| Compound | Space group | System | Functional | Result |
|---|---|---|---|---|
| Mg2Ge2P3As | #6 | -2% uniaxial deformation along [001] | r²SCAN0 | atomic volume 22 Å³ per atom |
| Al5RhPt2 | P3m1 | - | DFT (PBEsol) | ΔHf -0.4 eV atom⁻¹ |